Simulation summary

LiCrGe2O6 [R3]; DFT (r2SCAN); G 113 GPa; elastic modulus (E) 285 GPa
TiIrPt2 [P4/mmm]; DFT (r2SCAN); G 149.3 GPa; elastic modulus (E) 381 GPa